{"compound": "BaCu₂BiSb", "space_group": "#129", "method": "r2SCAN+rVV10", "volume [A^3/atom]": 24.2}
{"compound": "Y4AuO4(PO4)3", "space_group": "P1", "method": "r2SCAN meta-GGA", "volume [A^3/atom]": 11.9}